Calculated properties

Formula; Space group; System; Theory; Remark; Lowest optical phonon at the zone centre (negative if imaginary) [cm⁻¹]
boron nitride; P-6m2; -2.4% (0001) biaxial strain, out-of-plane dimension fixed; GFN1-xTB (tight binding); -; 11.64
1T-hafnium(IV) sulfide; P-3m1; -; LDA; -; 153.3
BF4InS; F-43m; -; PBE; doubtful; -65.05
Al2InSb3; Imm2; -; PBEsol; -; 47.79
tantalum disulphide; -; 2D sheet, under an in-plane biaxial strain of -0.8%; CHGNet 0.3.0 (machine-learned potential); -; 148.4
ordered SnS0.5Se0.5; Pmn2_1; -; r²SCAN+rVV10; -; 37.80
wurtzite aluminum monophosphide; -; biaxial ε∥ = -2.4%, (11-20) plane; GFN1-xTB (tight binding); -; 87.07
wurtzite InAs; P63mc; -; CHGNet 0.3.0 (machine-learned potential); -; 22.88
As2In3P; Pmm2; -; GFN1-xTB (tight binding); -; 13.38
MnFe2Pt; P3m1; -; SevenNet-0 (machine-learned potential); -; 45.22
InN3Sc2; Immm; in the YSc2N3 lattice; PBE; -; 114.6
wurtzite gallium mononitride; P6_3mc; biaxial ε∥ = +3%, (11-20) plane; PET-MAD-S 1.6 (machine-learned potential); -; 139.5
ordered Al0.5Ga0.5P; P-4m2; -0.75% [110] uniaxial strain; LDA; -; 116.0
Pt3NiGe2Si2; Pm; -; PET-OMat-S (machine-learned potential); -; 49.94
O3P2Y4; P-6m2; -; SevenNet-0+D3(BJ) (machine-learned potential); -; -139.3
AgLi3O3; P4_2/mnm; -; SevenNet-0 (machine-learned potential); -; 71.77